Formula; Space group; System; Functional; Calculated band gap [eV]; experiment
Cd₄S₅Te₂Zn₃; R3m, No. 160; at a pressure of 4.5 GPa; r²SCAN; 0.00; -
ordered AgMgInTe₀.₅Se₂.₅; P1, No. 1; -; HISS+SOC; 1.59; -
AgAlPdZr; F4̄3m, No. 216; -; r²SCAN; 0.00; -
OSc₆Y₂; Fm3̄m, No. 225; -; HSE06; 0.00; -
BeCdS₄Zn₂; P3m1, No. 156; -; LDA (VWN); 1.58; -
BiSb₇; R3m, No. 160; -; r²SCAN; 0.00; -
fct CoPt; -; uniaxial strain ε = -2.4% along [110]; HSE06; 0.00; unstrained CoPt (phase not stated): band gap = 0 eV (metallic, no gap)
Br₈PbSnSr₂; C2/m, No. 12; -; HSE06; 3.47; -